α-cristobalite SiO2(101) at a hydroxyl coverage of 4.9 nm⁻² (one OH per silanol Si), reaction O-Sn(OMe)3* + H2O → O-Sn(OH)(OMe)2* + MeOH (co-reactant's ligand exchange; following O-H* + Sn(OMe)4 → O-Sn(OMe)3* + MeOH; the grafted Sn is bonded to one O and one OH of the surface), periodic cell with a 1.63 nm² cross section by RPBE//r²SCAN+rVV10 (remark: not checked against measurements) -> adsorption energy before reaction (negative if bound) -0.33 eV, reaction energy (from the separated reactants to the separated products) 0.07 eV, reaction energy (from the separated reactants to the separated products, at the best site found) -0.23 eV, reaction energy (from the separated reactants to the adsorbed products, before desorption) -0.20 eV, desorption energy of the gaseous product 0.27 eV
Si(110) with a monolayer of F (one on each outermost Si atom), etch step (*Si)SiF3 + H2O(g) → *SiH + SiF3(OH)(g) (H2O breaking the last Si-Si back bond; once the site has reacted with 2 F2), periodic slab with a lateral area of 1.25 nm² by HSE06-D3(BJ)//r²SCAN+rVV10 with a ωB97M-V cluster correction (remark: not checked against measurements) -> adsorption energy before reaction (negative if bound) -0.23 eV